compound	space group	functional	theoretical bandgap energy [eV]
monoclinic MnPdO4	P2_1/c	HSE06 hybrid DFT	1.5
monoclinic Cu2ZnSnSeS3	Cm	HSE06 hybrid DFT	1.1
tetragonal ScAsO4	I4_1/a	DD-RSH-CAM with spin-orbit coupling	7.1
tetragonal AgZnInTe3	I-42d	r2SCAN+rVV10	0.8